| formula | symmetry | functional | remark | formation energy [eV/atom] |
|---|---|---|---|---|
| Ni3Cu3Sn2 | R-3m | PBE | - | -0.04 |
| LiCuB2C2 | P-3m1 | r2SCAN | - | -0.12 |
| InGa3Al2N6 | P-4m2 | PBE+D3 | doubtful: it includes the strain energy of another functional's geometry | -0.84 |
| InPO4 | P3121 | WC | doubtful: it includes the strain energy of another functional's geometry | -1.95 |